Simulation summary

GaMn2Rh4Sb [P4/mmm]; r2SCAN; crystal density: 10.18 g/cm³; energy relative to the most stable decomposition products: -1 meV per atom; atomization energy per atom: 4.81 eV per atom; DOS at EF: 0.29 per eV per atom